formula & symmetry & system & method & remark & result \\
\hline
Al$_{3}$InN$_{4}$ & P3m1, No. 156 & point defect $\mathrm{V_{N}}$[0] (site 2 of 4), 32-atom supercell, referenced to the pure elements & MACE-MPA-0 (machine-learned potential) & - & E$_{form}$ 3.83 eV \\
TaTiO$_{4}$(110) & I4$_{1}$md, No. 109 & 9.5 Å slab & r2SCAN & - & net magnetization 0.17 μB per atom \\
In$_{2}$AsP & Cm, No. 8 & - & PBE & - & enthalpy of formation -0.24 eV/atom \\
W$_{3}$TaSe$_{8}$ & Pmm2, No. 25 & - & GFN1-xTB (tight binding) & - & N(E) within ~0.4 eV of E$_{F}$ 0.288 states/eV per atom \\
Ti$_{5}$W$_{2}$HfC$_{8}$ & C2/m, No. 12 & point defect $\mathrm{V_{W}}$[0], 32-atom supercell, referenced to the pure elements & PBE & - & E$_{form}$ 4.15 eV \\
ZnSe & - & (110) film, about 10 Å thick, with S for the outermost Se & HSE06@PBE & - & calculated smallest valence-to-conduction band gap at the same k-point 2.830 eV \\
InAlSb2 & P-4m2 & - & SevenNet-0 (machine-learned potential) & - & atomic volume 33.3 Å³ per atom \\
AgReO4 & I41/a & (001) surface, 11.6 Å film & BLYP & - & calculated E$_{gap}$ 2.38 eV \\
AlSc$_{2}$N$_{3}$(001) & Immm, No. 71 & 18.3 Å slab & MACE-MPA-0 (machine-learned potential) & - & specific surface energy 2.45 J m-2 \\
PbCrO4 & P21/c & (001) surface, 3.5 Å film & AM05 & doubtful: it includes the strain energy of another functional's geometry & specific surface energy 0.22 J m-2 \\
CdZnCl4 & P2/m & sheet, 3 layers & PBE+D3(BJ) & - & CBM depth below vacuum 3.99 eV \\
sillimanite (Al$_{2}$SiO$_{5}$) & - & point defect $\mathrm{Si_{Al}}$[0] (6-fold site), 32-atom supercell, referenced to the pure elements & SevenNet-l3i5 (machine-learned potential) & - & E$_{form}$ 3.44 eV \\
ditungsten boride & I4/mcm, No. 140 & point defect $\mathrm{V_{B}}$[0], 24-atom supercell, W-rich conditions & MACE-MPA-0 (machine-learned potential) & - & E$_{form}$ 1.05 eV \\
cubic Ag2O & Pn-3m & (111) surface, 10.9 Å film & PBEsol & - & CBM depth below vacuum 4.64 eV \\
GaFe$_{3}$ & - & slab cut parallel to the (111) plane, around 8 angstroms thick, outermost iron swapped out for nickel & PBE & - & mean nearest-neighbour (NN) spacing 2.498 Å; out-of-plane distance between the outermost atoms 6.622 Å; nearest-neighbor distance between a substituted site and the rest of the film 2.480 Å \\
NbW3S7Se & P3m1 & neutral S-on-W antisite (site 3 of 3), 36-atom cell & r2SCAN & doubtful: the average over energy may be far from the value at the Fermi level itself, and can even change the other way & N(E) within ~0.4 eV of E$_{F}$ 0.253 states/eV per atom \\